bare W(110) versus amorphous Si3N4 with 4.3 NH2 and 4.3 NH per nm², initial uptake of tris(tert-butoxy)(hydroxy)silane with no inhibitor, precursor at 10 Pa by transition-state theory on r2SCAN+rVV10 (no better than guessing on published processes) (remark: this method missed its lab check on sticking probabilities; first steps on ideal surfaces, not a film's selectivity; one patch of a glass that a learned potential made; the slab has a lower form; this approach missed its lab check on selectivity; uptake on Si3N4 may be too low) → log10 of the ratio of the uptake rate on W(110) to that on Si<sub>3</sub>N<sub>4</sub> at 250 °C 3.5